## RbCs₂SbO₃ [P2₁3], temperature: 300
Boltzmann equation in PET-MAD, on a structure that the potential relaxed and DFT didn't results
relative coherence contribution to the lattice thermal conductivity at 300 K (BTE, machine-learned potential): 35 %
fractional four-phonon scattering rate Γ4/Γ_tot of heat-carrying phonons at 300 K from the Boltzmann transport equation (BTE) using an ML interatomic potential: 20 %
phonon MFP at 50% of cumulative κL at 300 K from the Boltzmann transport equation with an MLIP: 14.6 nm

## RuPd6Pt9P2 [C2/m]
r²SCAN results
crystal density: 15.83 g cm⁻³
formation energy with respect to competing phases: 35 meV atom⁻¹
cohesive energy Ec: 5.13 eV/atom
DOS(EF): 0.73 per eV per atom

## strontium nickel phosphide SrNiP₂ [Cmcm]
r2SCAN+rVV10 results
magnetic moment per atom: 0.0 Bohr magnetons per atom

## ThWO₇Te [P2₁/c]
r²SCAN results
effective hole mass mh* along the direction of largest mass: 2.99 m0
vertical energy spacing from the valence band edge to the next band below: 0.51 eV
closest approach in energy of the next band to the lowest conduction band in the vicinity of the CBM: 0.00 eV
minimum VB1–VB2 splitting over states near the VBM: 0.19 eV
energy separation between the CBM and the opposite-spin conduction band edge: 0.00 eV
abs(Ev↑ − Ev↓): 0.00 eV